DFT (r2SCAN) gives V2WGe6 (#21) a mean atoms-in-molecules (AIM) charge on V of 0.96 e, a mean atoms-in-molecules (AIM) charge on W of 0.35 e and a mean atoms-in-molecules (AIM) charge on Ge of -0.38 e. r2SCAN+rVV10 predicts that Ba10As4O3 (#139) has a mean atoms-in-molecules (AIM) charge on Ba of 1.22 e, a mean atoms-in-molecules (AIM) charge on As of -1.94 e and a mean atoms-in-molecules (AIM) charge on O of -1.49 e. DFT (r2SCAN) gives Sr2Ni4SnAs3 (#115) a mean atoms-in-molecules (AIM) charge on Sr of 1.37 e, a mean atoms-in-molecules (AIM) charge on Ni of -0.18 e, a mean atoms-in-molecules (AIM) charge on Sn of 0.16 e and a mean atoms-in-molecules (AIM) charge on As of -0.72 e. DFT (r2SCAN) gives Sr8MgCu2 (C2/m) a mean atoms-in-molecules (AIM) charge on Sr of 0.91 e, a mean atoms-in-molecules (AIM) charge on Mg of -2.33 e and a mean atoms-in-molecules (AIM) charge on Cu of -2.46 e. DFT (r2SCAN) gives RuMo2S4 (#2) a mean atoms-in-molecules (AIM) charge on Ru of 0.43 e, a mean atoms-in-molecules (AIM) charge on Mo of 1.21 e and a mean atoms-in-molecules (AIM) charge on S of -0.71 e. DFT (r2SCAN) gives BaAu2AlGe (P4/nmm) a mean atoms-in-molecules (AIM) charge on Ba of 1.29 e, a mean atoms-in-molecules (AIM) charge on Au of -1.43 e, a mean atoms-in-molecules (AIM) charge on Al of 1.53 e and a mean atoms-in-molecules (AIM) charge on Ge of 0.04 e. DFT (r2SCAN) predicts that LaGaF (R-3m) has a mean atoms-in-molecules (AIM) charge on La of 1.75 e, a mean atoms-in-molecules (AIM) charge on Ga of -0.89 e and a mean atoms-in-molecules (AIM) charge on F of -0.86 e. r2SCAN+U gives Na4MnSbO6 (P1) a mean atoms-in-molecules (AIM) charge on Na of 0.86 e, a mean atoms-in-molecules (AIM) charge on Mn of 1.79 e, a mean atoms-in-molecules (AIM) charge on Sb of 2.94 e and a mean atoms-in-molecules (AIM) charge on O of -1.36 e. r2SCAN+rVV10 predicts that LaY5Te6 (#12) has a mean atoms-in-molecules (AIM) charge on La of 1.41 e, a mean atoms-in-molecules (AIM) charge on Y of 1.64 e and a mean atoms-in-molecules (AIM) charge on Te of -1.60 e. r2SCAN+rVV10 gives NiGa2S4 (P-3m1) a mean atoms-in-molecules (AIM) charge on Ni of 0.89 e, a mean atoms-in-molecules (AIM) charge on Ga of 1.28 e and a mean atoms-in-molecules (AIM) charge on S of -0.86 e. DFT (r2SCAN) gives Sr2Cu5Zn5 (#47) a mean atoms-in-molecules (AIM) charge on Sr of 1.33 e, a mean atoms-in-molecules (AIM) charge on Cu of -0.37 e and a mean atoms-in-molecules (AIM) charge on Zn of -0.16 e. r2SCAN+U gives CaLaAgFeO6 (#7) a mean atoms-in-molecules (AIM) charge on Ag of 1.16 e, a mean atoms-in-molecules (AIM) charge on Ca of 1.61 e, a mean atoms-in-molecules (AIM) charge on La of 2.20 e, a mean atoms-in-molecules (AIM) charge on Fe of 1.90 e and a mean atoms-in-molecules (AIM) charge on O of -1.14 e. DFT (r2SCAN) predicts that LaPdAl2 (#63) has a mean atoms-in-molecules (AIM) charge on La of 1.39 e, a mean atoms-in-molecules (AIM) charge on Pd of -3.12 e and a mean atoms-in-molecules (AIM) charge on Al of 0.87 e. DFT (r2SCAN) gives Sr2LaTaO6 (#12) a mean atoms-in-molecules (AIM) charge on Sr of 1.62 e, a mean atoms-in-molecules (AIM) charge on La of 2.10 e, a mean atoms-in-molecules (AIM) charge on Ta of 3.01 e and a mean atoms-in-molecules (AIM) charge on O of -1.39 e. r2SCAN+rVV10 predicts that C8H20Cl5Hg2N (#2) has a mean atoms-in-molecules (AIM) charge on N of -1.00 e, a mean atoms-in-molecules (AIM) charge on H of 0.05 e, a mean atoms-in-molecules (AIM) charge on Hg of 0.90 e, a mean atoms-in-molecules (AIM) charge on C of 0.11 e and a mean atoms-in-molecules (AIM) charge on Cl of -0.53 e. DFT (r2SCAN) gives Hf3Ru2Cu (#123) a mean atoms-in-molecules (AIM) charge on Hf of 1.51 e, a mean atoms-in-molecules (AIM) charge on Ru of -1.65 e and a mean atoms-in-molecules (AIM) charge on Cu of -1.22 e.